Simulation summary

| crystal | space group | case | functional | remark | CBM depth below vacuum [eV] |
|---|---|---|---|---|---|
| In5P2As2Sb | Imm2 | (100) facet, 4.4 Å thin film | PBE+D3(BJ) | - | 3.53 |
| double perovskite Cs2AgInF6 | Fm-3m | (110) surface, 6.4 Å film | PBE+D3 | - | 3.36 |
| monoclinic Ga2S3 | Cc | (010) surface, 13.1 Å film | DFT (PBE) | - | 4.44 |
| Mg2Sn | - | (111)-oriented film, ~12 Å thick | DFT (PBE) | - | 3.24 |
| WSSe | P3m1 | sheet, 2 layers | HSE06@PBE | doubtful | 4.36 |
| WS2 | - | nanosheet | RPBE | - | 3.88 |
| SnSb2Te4 | R-3m | nanosheet, 1L nanosheet | HSEsol | - | 4.33 |
| rock-salt YbS | - | (001) facet, 11.3 Å thin film | SCAN | 4f levels left out | 2.87 |
| AlN | - | (10-10)-oriented film, ~14 Å thick, outermost Al replaced by Ga | DFT (PBE) | - | 3.43 |
| GaBAsSb | R3m | (11-20) facet, 3.8 Å thin film | PBE+D3(BJ) | - | 4.03 |
| CdHgSe2 | P3m1 | (11-20) surface, 6.5 Å film | revPBE | - | 3.86 |
| PbZnSSe | P6_3mc | (10-10) facet, 10.2 Å thin film | r2SCAN meta-GGA | - | 4.00 |